Q: What does r2SCAN+rVV10 with HSE06 band edges give for I-42d CuInSe2(110) on I-42d CdSnP2(110) (remark: not checked against measurements)?
A: The valence band discontinuity ΔEv (positive if higher in CuInSe2) is 0.10 eV and the conduction band discontinuity ΔEc (positive if higher in CuInSe2) is -0.36 eV.

Task: estimate the r2SCAN+rVV10 result for an AlF3(11-20)/Ru(10-10) stack (remark: this method missed its lab check).
Answer: cross-plane DC dielectric constant of the film 4.77

Q: What does r2SCAN+rVV10 with dielectric-dependent hybrid r2SCAN band edges give for I-42d AgAlSe2(101) on I-42d CuInSe2(101), fit 4 (remark: this method missed its lab check)?
A: The valence band discontinuity ΔEv (positive if higher in AgAlSe2) is -0.88 eV and the conduction band discontinuity ΔEc (positive if higher in AgAlSe2) is 1.12 eV.

Q: What does r2SCAN+rVV10 give for Fm-3m Mg2Sn(111) on Pnna SnWO4(010)?
A: The interfacial work of separation is 1.36 J m⁻², the minimum distance across the interface d_min is 1.93 Å and the interface dipole barrier is -0.44 eV.

Q: What does r2SCAN+rVV10 give for I41/a SrMoO4(101) on R3m MoS2(0001)?
A: The interfacial work of separation is 0.32 J m⁻², the minimum distance across the interface d_min is 2.81 Å and the interface dipole barrier is -0.31 eV.

Task: estimate the r2SCAN+rVV10 result for a Ta2N(10-10)/BeSe(110) stack.
Answer: minimum distance across the interface d_min 1.62 Å and interface dipole barrier 0.13 eV

Q: What does r2SCAN with HSE06 band edges give for NbY on amorphous SiO2 (remark: a learned potential made the glass; doubtful)?
A: The hole barrier height is 6.111 eV.

Task: estimate the r2SCAN with HSE06 band edges result for crystalline WZrN2 on amorphous Al2O3 with 7 O/nm² between them (remark: a learned potential made the glass; doubtful).
Answer: hole barrier height 3.166 eV

Q: What does r²SCAN give for InAlAs2(001) covered by Lu3Si5?
A: The interfacial energy per unit area (γ_int) is 0.07 J m⁻².

Task: estimate the r2SCAN+rVV10 result for a ZnAs2(100)/Sm2O2Se(01-11) stack.
Answer: interfacial work of separation 0.53 J m⁻², minimum distance across the interface d_min 2.05 Å and interface dipole barrier 0.73 eV

Task: estimate the r2SCAN+rVV10 with dielectric-dependent hybrid r2SCAN band edges result for I-42d CdSnP2(101) on I-42d CdSnAs2(101), fit 3 (remark: not checked against measurements).
Answer: valence band discontinuity ΔEv (positive if higher in CdSnP2) -0.44 eV and conduction band discontinuity ΔEc (positive if higher in CdSnP2) 0.66 eV

Task: estimate the r²SCAN result for Si(001) covered by PtSi, with Hf segregation.
Answer: interfacial energy per unit area (γ_int) 0.47 J m⁻²

Q: What does r2SCAN+rVV10 with HSE06 band edges give for MgCl2(0001) grown on c-BN(110)?
A: The valence band discontinuity ΔEv (positive if higher in MgCl2) is -1.01 eV and the conduction band discontinuity ΔEc (positive if higher in MgCl2) is 0.20 eV.

Q: What does r²SCAN give for ZnO(10-10) covered by VAu2?
A: The interfacial energy per unit area (γ_int) is 0.48 J m⁻².

Q: What does r2SCAN with HSE06 band edges give for α-Ga2O3(0001) covered by YGa2 (remark: this method failed its lab check)?
A: The electron barrier height is -0.42 eV and the hole barrier height is 5.05 eV.

Task: estimate the r2SCAN+rVV10 with HSE06 band edges result for AlGaAs2(100) [zincblende (110)] grown on CaF2(110).
Answer: valence band discontinuity ΔEv (positive if higher in AlGaAs2) 6.79 eV and conduction band discontinuity ΔEc (positive if higher in AlGaAs2) -0.95 eV

Q: What does r2SCAN+rVV10 give for a Zr9S2(001)/SnO2(100) stack?
A: The minimum distance across the interface d_min is 2.02 Å and the interface dipole barrier is -2.22 eV.

Task: estimate the r2SCAN+rVV10 result for a NbRh3(111)/TiSi2(001) (Fddd) stack.
Answer: interfacial work of separation 5.06 J m⁻², minimum distance across the interface d_min 2.41 Å and contact potential Vc 1.39 eV

Task: estimate the r2SCAN+rVV10 result for an AlAsO4(01-12)/OsSi(100) stack.
Answer: interfacial work of separation 1.91 J m⁻², minimum distance across the interface d_min 1.65 Å and interface dipole barrier 0.43 eV

Task: estimate the r2SCAN+rVV10 result for TaN-terminated ε-Fe2N-type Ta2N(11−21) covered by Pd(111) (remark: this method failed its lab check).
Answer: interfacial work of separation 4.55 J m⁻², adhesion energy Wad (capped at twice the metal's surface energy) 3.78 J m⁻² and equilibrium contact angle 0 deg

Task: estimate the r2SCAN with hybrid band edges result for amorphous Sc0.7Ta0.3O1.8 on Si (remark: a learned potential made the glass; this method failed its lab check).
Answer: conduction band discontinuity ΔEc (positive if higher in Sc0.7Ta0.3O1.8) 1.297 eV and valence band discontinuity ΔEv (positive if higher in Si) 3.435 eV

Task: estimate the r2SCAN with HSE06 band edges result for a crystalline NbTiN2 gate electrode on a-Al2O3, with 7 interfacial O atoms per nm² (remark: a learned potential made the glass; doubtful).
Answer: hole barrier height 2.61 eV

Q: What does r²SCAN give for substitutional Te on the N site at the AlN/GaN(0001) interface (at a coverage of 2.85 × 10¹⁴ atoms cm⁻²)?
A: The impurity segregation energy (interface minus bulk GaN) is 0.02 eV, the impurity segregation energy (interface minus bulk AlN) is -1.33 eV and the impurity transfer energy from bulk GaN to bulk AlN is 1.35 eV.

Task: estimate the r2SCAN+rVV10 result for P6/mmm LaCu2(10-10) on F-43m InSb(110) (remark: this method failed a lab check: work of separation).
Answer: interfacial work of separation 1.86 J m⁻²

Task: estimate the r2SCAN+rVV10 result for a BaF2(110)/1L MoTe2 stack (remark: an idealized interface; this method failed its lab check).
Answer: inverse interfacial capacitance density in the static limit 7.0 m²/F and added EOT (electronic + ionic response) 2.4 Å

Q: What does r2SCAN with HSE06 band edges give for InP(110) covered by Rh (remark: this method failed a lab check: a barrier's change between two contacts on one III–V crystal; this method failed a lab check: a barrier's change between two nitrides or other such compounds on Si or Ge)?
A: The electron barrier height is 0.36 eV and the hole barrier height is 0.98 eV.
As measured, Rh on InP has a Schottky barrier for holes of 0.82 eV (p-type, in hydrogen atmosphere).

Q: What does r2SCAN+rVV10 give for Cu(001) on ZnWO4(010) (wolframite structure) (remark: this method failed a lab check: a work of adhesion's change between two substrates)?
A: The interfacial work of separation is 0.96 J m⁻², the adhesion energy Wad (capped at twice the metal's surface energy) is 0.96 J m⁻² and the equilibrium contact angle is 122 deg.

Q: What does r2SCAN+rVV10 give for a Ni2Si(101)/Ba4As2O(110) stack?
A: The minimum distance across the interface d_min is 2.33 Å and the interface dipole barrier is 3.19 eV.

Q: What does r2SCAN+rVV10 with HSE06 band edges give for Ni2Si(001) on top of FeSi(110) (remark: this method failed a lab check: a barrier's change between two metals on one substrate)?
A: The electron barrier height is 0.76 eV and the hole barrier height is 0.70 eV.

Task: estimate the r2SCAN+rVV10 result for C2/c Ta2O5(100) on P-6m2 WC(11-20) (remark: an idealized interface; this method failed its lab check).
Answer: inverse interfacial capacitance density in the static limit -3.0 m²/F and added EOT (electronic + ionic response) -1.0 Å

Task: estimate the r2SCAN+rVV10 result for Fm-3m LiCl(100) on Amm2 BaTiO3(100).
Answer: interfacial work of separation 0.63 J m⁻², minimum distance across the interface d_min 1.99 Å and interface dipole barrier 0.54 eV

Q: What does r2SCAN with hybrid band edges give for a-Hf0.9Zn0.1O1.63N0.18/GaN (remark: a learned potential made the glass)?
A: The valence band discontinuity ΔEv (positive if higher in GaN) is 0.615 eV.